Simulation summary

As2Sb2Br3Cl3I6, sheet by DFT (r2SCAN) -> mixing energy relative to isostructural AsSbCl3I3 and AsSbBr3I3 sheets 0.976 meV/atom
AsSbBrCl2I3, sheet by DFT (PBE) -> mixing energy relative to isostructural AsSbCl3I3 and AsSbBr3I3 sheets 1.113 meV/atom